Calculated properties

Ta-site As (As_Ta) in melt-quenched amorphous Ta2O5 (mean over sites, Fermi level at the valence band's top, against black As and bcc Ta) was studied in r²SCAN (remark: the same calculation in HSE06 failed its lab check; a learned potential made the glass), where its ΔH_f of the defect, charge state +1 equals 6.28 eV, its ΔH_f of the defect, charge state 0 equals 6.57 eV, its ΔH_f of the defect, charge state -1 equals 9.41 eV and its ΔH_f of the defect, charge state -2 equals 10.84 eV.
Within r²SCAN, Pt on In's site in amorphous In2O3 (mean over sites, Fermi level at the valence band's top, against fcc Pt and tetragonal In) (remark: the same calculation in HSE06 failed its lab check; a learned potential made the glass) is found to have a ΔH_f of the defect, charge state +1 of 2.06 eV, a ΔH_f of the defect, charge state 0 of 4.03 eV and a ΔH_f of the defect, charge state -1 of 5.51 eV.